- cubic SrTiO3 (Pm-3m), Ce substituting for Sr, 12.5% Ce: PBEsol+SOC (remark: doubtful: the moment doesn't fit the electron count, so bands are partly filled on this k-mesh) total magnetic moment per cell 0.738 Bohr magnetons, maximum atom-resolved spin moment 0.797 Bohr magnetons, maximum on-site orbital magnetic moment (absolute value) 0.574 Bohr magnetons
- Ti₂Mo₂S₇Te (P3m1, No. 156), neutral antisite Te on the S sublattice (site 6 of 7), 36 atoms per supercell: rVV10 (remark: doubtful) total magnetic moment per cell 0.001 Bohr magnetons
- Zr₂CoNi₉ (P4/mmm, No. 123), neutral missing Zr atom, 48 atoms per supercell: PBEsol (remark: doubtful) total magnetic moment per cell 17.43 Bohr magnetons
- ordered GaSe₀.₆₂₅S₀.₃₇₅ (P3m1, No. 156), substitutional Ge impurity at the Ga site (site 2 of 8), 1 of 24 replaced: r2SCAN+D3(BJ) (remark: doubtful) total magnetic moment per cell 0.250 Bohr magnetons, maximum atom-resolved spin moment 0.046 Bohr magnetons
- Ca₂SnO₄ (Pbam, No. 55), substitutional Nb impurity at the Sn site, 1 of 4 replaced: LAK total magnetic moment per cell 1 Bohr magnetons, maximum atom-resolved spin moment 0.813 Bohr magnetons
- KMgCuS₂ (P1̄, No. 2), substitutional Bi impurity at the S site, 1 of 12 replaced: TASK total magnetic moment per cell 1 Bohr magnetons, maximum atom-resolved spin moment 0.297 Bohr magnetons
- Gd₅V₂O₁₂ (C2, No. 5), neutral missing O atom (site 6 of 6), 38 atoms per supercell: TASK total magnetic moment per cell 74 Bohr magnetons, maximum atom-resolved spin moment 6.750 Bohr magnetons
- Cu₂Cr₃SbSe₈ (R3̄m, No. 166), neutral O interstitial, 28 atoms per supercell: HSE06 total magnetic moment per cell 17.45 Bohr magnetons, maximum atom-resolved spin moment 3.042 Bohr magnetons
- TeO₃ (R3̄c, No. 167), substitutional Ca impurity at the Te site, 1 of 8 replaced: optB88-vdW total magnetic moment per cell 4 Bohr magnetons, maximum atom-resolved spin moment 0.364 Bohr magnetons
- Ag₂Cu₂O₃ (C222, No. 21): LDA total magnetic moment per cell 0.000 Bohr magnetons, maximum atom-resolved spin moment 0.000 Bohr magnetons
- SrPbSe₂ (P4/mmm, No. 123), substitutional Bi impurity at the Pb site, 1 of 8 replaced: r2SCAN (remark: doubtful) total magnetic moment per cell 0.500 Bohr magnetons, maximum atom-resolved spin moment 0.190 Bohr magnetons
- Ba₂SrPbSe₄ (P2/m, No. 10), neutral missing Ba atom (site 2 of 2), 32 atoms per supercell: r2SCAN (remark: doubtful: the moment doesn't fit the electron count, so bands are partly filled on this k-mesh) total magnetic moment per cell 1.877 Bohr magnetons, maximum atom-resolved spin moment 0.127 Bohr magnetons
- Ag₂MnF₅ (C2/c, No. 15), substitutional Mg impurity at the Ag site, 1 of 8 replaced: PBEsol (remark: doubtful: it relaxed to a cell whose proportions differ from the given one's by over 8%) total magnetic moment per cell 1 Bohr magnetons, maximum atom-resolved spin moment 4.222 Bohr magnetons
- alpha-Ga₂O₃, substitutional Re impurity at the Ga site, 1 of 16 replaced: PBEsol (remark: doubtful: the moment doesn't fit the electron count, so bands are partly filled on this k-mesh) total magnetic moment per cell 2.518 Bohr magnetons, maximum atom-resolved spin moment 1.375 Bohr magnetons
- SrSnTeO₆ (P312, No. 149), substitutional In impurity at the Sn site, 1 of 6 replaced: HLE17 total magnetic moment per cell 1 Bohr magnetons, maximum atom-resolved spin moment 0.102 Bohr magnetons
- Mo6CoAg (Pm-3), Pt substituting for Ag, 1 in 4: PBEsol (remark: doubtful) total magnetic moment per cell 4.818 Bohr magnetons